Formula; Space group; Case; Method; Magnetic moment [μB per atom]
Fe1 Mn1 Pd6; Fm-3m; using the MnFeNi6 cell parameters; PBE; 0.4